FeCo4Pt (P6/mmm), shear strain of +3% between the [0001] and [11-20] directions | PET-OMat-S (machine-learned potential) | strain energy E_s: 1.443 meV per atom | shear stress τ: 1.276 GPa
SbS (P-3m1), under biaxial strain of +1% in the (0001) plane | vdW-DF3-opt2 | strain energy E_s: 1.406 meV per atom | mean in-plane stress σ_∥ (positive = tensile): 0.891 GPa
ordered Sc0.75In0.25N (Pm-3m), under biaxial strain of +2% in the (001) plane | LDA | strain energy E_s: 11.52 meV per atom | mean in-plane stress σ_∥ (positive = tensile): 7.783 GPa
YTeF (P63/mmc), [11-20] axis strained by +3.6%, remaining dimensions unchanged | PBEsol | strain energy E_s: 9.162 meV per atom | uniaxial normal stress (compression negative): 3.416 GPa
MgSn5Se6 (C2/m), +3.6% shear strain between [100] and [010] | r2SCAN | strain energy E_s: 2.296 meV per atom | shear stress τ: 0.800 GPa
ordered Cd0.5Hg0.5S (R3m), under biaxial strain of -0.75% in the (10-10) plane | r2SCAN | strain energy E_s: 0.669 meV per atom | mean in-plane stress σ_∥ (positive = tensile): -0.554 GPa
Pb5MgSe3Te3 (P3m1), under biaxial strain of -4.5% in the (11-20) plane | r2SCAN | strain energy E_s: 34.82 meV per atom | mean in-plane stress σ_∥ (positive = tensile): -4.377 GPa
Ba2Ga3Al4Ge (P-4m2), under biaxial strain of +4.5% in the (001) plane | PET-MAD-S 1.6 (machine-learned potential) | strain energy E_s: 25.02 meV per atom | mean in-plane stress σ_∥ (positive = tensile): 3.703 GPa
Ti3MoN4 (R-3m), under biaxial strain of +1% in the (0001) plane | MACE-MPA-0 (machine-learned potential) | strain energy E_s: 2.043 meV per atom | mean in-plane stress σ_∥ (positive = tensile): 3.338 GPa
Hg3Zn3S4Se2 (P3m1), [11-20] axis strained by +1.5%, remaining dimensions unchanged | Stillinger-Weber (force field) | strain energy E_s: 1.824 meV per atom | uniaxial normal stress (compression negative): 1.666 GPa
In2S3 (R-3c), +1.5% uniaxial strain along [0001], other dimensions held | PET-OMat-S (machine-learned potential) | strain energy E_s: 1.581 meV per atom | uniaxial normal stress (compression negative): 1.473 GPa
MoReSe4, nanosheet, uniaxial Δa/a_0 = -0.5%, with a the shortest lattice vector | PET-OMat-S (machine-learned potential) | strain energy E_s: 0.227 meV per atom | σ_2D (uniaxial, tensile positive): -0.388 N/m